Computed values

MoO2Cl2* + B* → MoO2Cl* + BCl* on Mo(110) by optB88-vdW//rev-vdW-DF2 (remark: the same calculation in rev-vdW-DF2 missed its lab check) => activation energy relative to the separately adsorbed reactants 0.93 eV
orthorhombic (oIII, Pca2_1) HfO2 with 3.12% of its oxygen sites left vacant without charge compensation, (001) film at 0% biaxial strain, Hf32O62 cell, uniform polarization reversal with oxygen crossing the cation planes, through Pbcm by r²SCAN+rVV10 => average anion displacement relative to the cations 0.693 Å, path-averaged Z* per anion -2.05 e
gaseous WO3⁻, doublet, anion of: tungsten trioxide by ωB97X-D3(BJ) => harm. freq. (mode 1/6, ascending) 146 cm-1, harm. freq. (mode 2/6, ascending) 305 cm-1, harm. freq. (mode 3/6, ascending) 307 cm-1, harm. freq. (mode 4/6, ascending) 919 cm-1, harm. freq. (mode 5/6, ascending) 919 cm-1, harm. freq. (mode 6/6, ascending) 992 cm-1
cubic Mo3Si in Pm-3n, No. 223, (210)-oriented surface, outer planes as cut: Mo/Mo4Si/Mo/Si at depths of 0.0/0.5/1.1/1.6 Å by rev-vdW-DF2 (remark: not checked against measurements) => electron work function 4.59 eV